We ran r²SCAN on the (11-20) surface of InAlNSb (P3m1) (9.7 Å film) and found that its DOS within ~0.2 eV of EF is 0.078 states/eV per atom. When a (010)-oriented film of HfO₂ (≈8 Å thick, Hf → W substitution at the outermost Hf sites) is calculated with PBE, the calculated band gap is 1.60 eV. We ran PBEsol on ordered AlAs₀.₅Sb₀.₅ (11-20) (R3m) (10.5-Å-thick slab) and found that its electron affinity (EA) is 4.58 eV. We ran PBE on a neutral vacancy on the Se sublattice (V_Se) in ordered CdSe₀.₂₅Te₀.₇₅ (P3m1) (32 atoms per supercell) and found that its calculated widest band gap in the vicinity of the Fermi level is 0.675 eV and its calculated highest occupied to lowest unoccupied eigenvalue gap is 0.675 eV. When a Sb-on-Se substitution (Sb_Se) in PtSe (P4₂/mmc) (1/16 substitution) is calculated with r²SCAN, the length of lattice vector a is 3.674 Å, the c is 6.493 Å, the mean dopant–neighbour distance over the 4 closest atoms is 2.533 Å and the relative change in mean atomic volume is 1.238 %. We ran HSE06@PBE on rock salt NaBr (001) (Fm-3m) (6.0-Å-thick slab) and found that its ionization energy is 7.39 eV. We ran r²SCAN on Cu₂IrOsO₆ (R-3) and found that its DOS within ~0.4 eV of EF is 0.666 states/eV per atom. We ran PBE on a Fe-on-Pt substitution (Fe_Pt) in Mg₃Pt₂Al (Fd-3m) (1/8 substitution) (remark: doubtful: it includes the strain energy of another functional's geometry) and found that its ΔE_sub is 2.41 eV. When Ga₄B₈GeP₁₁ (P3m1) is calculated with WC, the calculated highest occupied to lowest unoccupied eigenvalue gap is 0.000 eV. We ran PBEsol on HfNbTi₂O₈ (Cmm2) and found that its length of lattice vector a is 6.619 Å, its cell parameter along the b axis is 6.691 Å and its c is 6.079 Å. We ran r²SCAN on Pd2Si (P-62m) (remark: doubtful: it includes the strain energy of another functional's geometry) and found that its E_f is -0.69 eV atom⁻¹. As measured, Pd2Si (P-62m) has a formation enthalpy of -240.2 kJ/mol. We ran PBEsol on Fe substituting for Mn in wolframite-type MnMoO4 (P2/c) (1 in 4) (remark: not the ground state) and found that its net spin magnetisation per cell is 18.97 Bohr magnetons and its maximum local spin moment is 3.696 Bohr magnetons.